Within DD-PBE0 on HSE06 geometries, the lanthanum-yttrium pair (LaHf–YHf) in ferroelectric orthorhombic hafnium dioxide (charge -1, spin 1/2, about C1 symmetry, nucleus: O with 1 O at 2.12 Å, 3 Hf at 2.18 to 2.23 Å and 1 Y at 2.40 Å, 2.12 Å from the atom with the most spin) (remark: this charge is never the stable one; the electron may be partly the host's own) is found to have an isotropic part of the ¹⁷O hyperfine tensor of -61.9 MHz, a uniaxial hyperfine constant b of the oxygen-17 nucleus (A∥ = a + 2b) of -58.8 MHz, a CQ(¹⁷O) of -5.67 MHz and an integrated spin magnetization in the atom's Voronoi volume of 0.357 electrons. Within PBEsol on HSE06 geometries, S on O's site in HfZrO4 (space group Pc) (polar orthorhombic phase, Hf and Zr in alternate (001) planes, charge +3, spin 1/2, on the O site with 2 Hf and 1 Zr at a mean 2.11 Å, about C1 symmetry, nucleus: O with 1 S at 1.64 Å, 2 Hf at 2.22 to 2.31 Å and 1 Zr at 2.53 Å, 1.64 Å from the atom with the most spin) (remark: this charge is never the stable one) is found to have an isotropic part of the ¹⁷O hyperfine tensor of -6.22 MHz, a uniaxial hyperfine constant b of the oxygen-17 nucleus (A∥ = a + 2b) of -9.54 MHz, a CQ(¹⁷O) of -8.91 MHz and an integrated spin magnetization in the atom's Voronoi volume of 0.055 electrons. A selenium-for-oxygen substitution (SeO) in baddeleyite (zirconium oxide) (charge +3, spin 1/2, on the O site with 3 Zr at a mean 2.09 Å, about C1 symmetry, nucleus: O with 4 Zr at 2.12 to 2.31 Å, 2.94 Å from the atom with the most spin) was studied in PBEsol on HSE06 geometries (remark: this charge is never the stable one), where its isotropic part of the ¹⁷O hyperfine tensor equals -4.71 MHz, its uniaxial hyperfine constant b of the oxygen-17 nucleus (A∥ = a + 2b) equals -4.27 MHz, its CQ(¹⁷O) equals -0.77 MHz and its integrated spin magnetization in the atom's Voronoi volume equals 0.030 electrons. The yttrium-yttrium pair (YAl–YAl) in sapphire (aluminium oxide) (charge +2, spin 1, about C1 symmetry, nucleus: O with 2 Al at 1.86 to 1.95 Å and 2 Y at 2.13 to 2.25 Å, 6.0 Å from the atom with the most spin) was studied in PBEsol on HSE06 geometries, where its isotropic part of the ¹⁷O hyperfine tensor equals -18.7 MHz, its uniaxial hyperfine constant b of the oxygen-17 nucleus (A∥ = a + 2b) equals -21.0 MHz, its CQ(¹⁷O) equals -3.72 MHz and its integrated spin magnetization in the atom's Voronoi volume equals 0.265 electrons.